DFT results

compound & symmetry & case & functional & remark & result \\
\hline
CaMn8S16 & P-3m1 & - & r2SCAN+rVV10 & - & exfoliation energy normalised by in-plane area 25.4 meV/Å^2; energy of exfoliation 41 meV atom⁻¹; N(EF) of the monolayer 0.43 per eV per atom; monolayer work function 5.57 eV \\
BCoMo & Pnma & silver dissolved at low concentration & r2SCAN & it replaces Mo & ΔH_sol at saturation 2.94 eV; solute-induced volume change 2.7 Å³ per solute atom \\
2H-WS2 & P63/mmc & interstitial Al, in the growth that favours it most & r2SCAN+rVV10 with HSE06 band edges & further charges may be stable & defect formation energy E^f for a mid-gap Fermi level 3.18 eV \\
YCrO4 & I41/a & (001) surface, ending in 2 O over YCr & r2SCAN+U & - & change in distance of the outermost O atoms from the slab midplane on relaxation 0.02 Å \\